DFT results

crystal  system  theory  remark  log10 of the ratio of the uptake rate on W(110) to that on InGaZnO4 at 150 °C  log10 of the ratio of the uptake rate on W(110) to that on InGaZnO4 at 250 °C  log10 of the ratio of the uptake rate on W(110) to that on InGaZnO4 at 350 °C
clean W(110) compared with amorphous InGaZnO4 with an OH density of 6.9 nm⁻²  initial uptake of tetrakis(dimethylamido)hafnium with no inhibitor, precursor supplied at 10 Pa  transition-state theory on optB88-vdW//r²SCAN+rVV10 (no better than guessing on published processes)  r2SCAN+rVV10 missed its lab check on sticking probabilities; first steps on ideal surfaces, not a film's selectivity; one patch of a glass that a learned potential made; the slab has a lower form; this approach missed its lab check on selectivity; uptake on InGaZnO4 may be too high; uptake on W(110) may be too high  0.0  0.0  0.0